Calculated properties

Calculations on rhombohedral Li2TaNbO6 [R3] with DFT-PBE yield a hole mass (harmonic mean over directions) of 2.098 m_e. Calculations on tetragonal Ag2AlGaSe4 [I-4] with MS2 yield a hole mass (harmonic mean over directions) of 0.368 m_e. With DFT-PBEsol, we obtain for monoclinic Cu2Ga2SSe3 [C2] a hole mass (harmonic mean over directions) of 0.134 m_e. Calculations on hexagonal La2HfN2Se2 [P-6m2] with DFT-r2SCAN (remark: doubtful: the gap is so narrow that the bands may be inverted) yield a hole mass (harmonic mean over directions) of 0.193 m_e. With DFT-PBEsol, we obtain for cubic HfNiPb [F-43m] (remark: doubtful: the gap is so narrow that the bands may be inverted) a hole mass (harmonic mean over directions) of 0.461 m_e. Calculations on tetragonal Li2YInO4 [I-4m2] with DFT-PBE yield a hole mass (harmonic mean over directions) of 0.857 m_e. With DFT-PBEsol, we obtain for orthorhombic Al2PAs [Pmn21] a hole mass (harmonic mean over directions) of 0.339 m_e, a shear modulus (Hill average) of 40.88 GPa, a Young's modulus (Hill average) of 104.7 GPa, a Poisson's ratio (Hill average) of 0.280 and a Vickers hardness (empirical estimate) of 6.173 GPa. With DFT-PBEsol, we obtain for monoclinic HfSnO4 [P21/m] (biaxially strained by -1% in the (010) plane) a hole mass (harmonic mean over directions) of 1.993 m_e, an energy relative to the unstrained cell of 2.220 meV/atom and a mean in-plane stress, positive in tension of -2.829 GPa. With DFT-PBE, we obtain for monoclinic InAl3P2As2 [Pm] (biaxially strained by +0.8% in the (001) plane) a hole mass (harmonic mean over directions) of 0.212 m_e, an energy relative to the unstrained cell of 1.369 meV/atom and a mean in-plane stress, positive in tension of 1.173 GPa. Calculations on cubic KTaO3 ((001) biaxial strain, ε∥ = -3.6%, ε⊥ = 0) with DFT-PBEsol (remark: doubtful) yield a hole mass (harmonic mean over directions) of 1.375 m_e. Calculations on monoclinic Mo2TeS3 [Cm] (ε = +3% along [001], all other strain components zero) with DFT (LDA) yield a hole mass (harmonic mean over directions) of 0.809 m_e. With r2SCAN+rVV10, we obtain for trigonal WMo3S4Se4 [P3m1] (biaxially strained by -2% in the (0001) plane) a hole mass (harmonic mean over directions) of 1.184 m_e. Calculations on rock-salt SrTe [Fm-3m] ((001) biaxial strain, ε∥ = +1.6%, ε⊥ = 0) with DFT (LDA) yield a hole mass (harmonic mean over directions) of 0.318 m_e, an energy relative to the unstrained cell of 5.486 meV/atom and a mean in-plane stress, positive in tension of 1.542 GPa. Calculations on rhombohedral Cd2SnGeO6 [R3] (lattice fixed to that of Zn2SnGeO6) with DFT-PBEsol yield a hole mass (harmonic mean over directions) of 1.595 m_e. Calculations on trigonal Sr3GeS [P3m1] (lattice fixed to that of Sr3GeSe) with DFT-PBEsol (remark: doubtful) yield a hole mass (harmonic mean over directions) of 0.533 m_e. Calculations on orthorhombic Ge2ZrTiO6 [Pmm2] with mBJ (remark: doubtful) yield a hole mass (harmonic mean over directions) of 0.778 m_e. Calculations on orthorhombic K3SbS4 (biaxially strained by +2% in the (001) plane) with DFT (LDA) yield a hole mass (harmonic mean over directions) of 1.826 m_e. Calculations on tetragonal CsAgF2 [P4/mmm] with mBJ yield a hole mass (harmonic mean over directions) of 2.551 m_e. Calculations on thortveitite-type In2Si2O7 (lattice fixed to that of Y2Si2O7) with DFT-PBEsol (remark: doubtful) yield a hole mass (harmonic mean over directions) of 2.015 m_e. With DFT-PBEsol, we obtain for Sr2ZnN2 [I4/mmm] (+2% biaxial strain in the (100) plane) (remark: doubtful) a hole mass (harmonic mean over directions) of 0.737 m_e. With DFT-PBEsol, we obtain for monoclinic MgZn3S4 [Pm] a hole mass (harmonic mean over directions) of 0.453 m_e. With DFT-PBE, we obtain for trigonal SnSeS [P3m1] a hole mass (harmonic mean over directions) of 0.845 m_e. Calculations on monoclinic LaLuTa2O8 [C2] (biaxially strained by +2% in the (001) plane) with DFT-PBE yield a hole mass (harmonic mean over directions) of 1.855 m_e, an energy relative to the unstrained cell of 5.181 meV/atom and a mean in-plane stress, positive in tension of 3.138 GPa. With DFT-r2SCAN, we obtain for cubic Cs2KInI6 [Fm-3m] ((001) biaxial strain, ε∥ = +2.4%, ε⊥ = 0) (remark: doubtful) a hole mass (harmonic mean over directions) of 1.323 m_e. Calculations on CsTlTiF6 [P3m1] (-3% uniaxial strain along [11-20], other dimensions held) with DFT-PBE (remark: doubtful) yield a hole mass (harmonic mean over directions) of 2.658 m_e. With r2SCAN+D3(BJ), we obtain for tetragonal Cd2SnMgO4 [P4mm] a hole mass (harmonic mean over directions) of 1.327 m_e. Calculations on monoclinic Y2HfTiO7 [Cm] (biaxially strained by -3% in the (010) plane) with LDA+U yield a hole mass (harmonic mean over directions) of 1.361 m_e. Calculations on rhombohedral Ga4AlN5 [R3m] with DFT-PBE yield a hole mass (harmonic mean over directions) of 0.426 m_e. With DFT-r2SCAN, we obtain for rhombohedral Lu4Ti3O12 [R-3] (biaxially strained by -1% in the (0001) plane) (remark: doubtful) a hole mass (harmonic mean over directions) of 1.018 m_e. With DFT-r2SCAN, we obtain for monoclinic Cd2Sn6SSe5Te2 [Pm] (lattice fixed to that of Sn6Ge2SSe5Te2) a hole mass (harmonic mean over directions) of 0.637 m_e. Calculations on NaCl-type TlBr (lattice fixed to that of TlI) with DFT-PBE yield a hole mass (harmonic mean over directions) of 0.692 m_e. When unstrained TlBr (cubic, Pm-3m) is measured, the hole mass is 0.7 m_e (polaron). Calculations on orthorhombic SrPbTi2O6 [Amm2] (biaxially strained by -3% in the (001) plane) with DFT-PBE (remark: doubtful) yield a hole mass (harmonic mean over directions) of 1.387 m_e.